DFT results

Crystal & Symmetry & Method & Theoretical lowest direct bandgap [eV] \\
\hline
orthorhombic O3 Sr2 Zn1 & Immm & DD-r2SCANH & 4.736 \\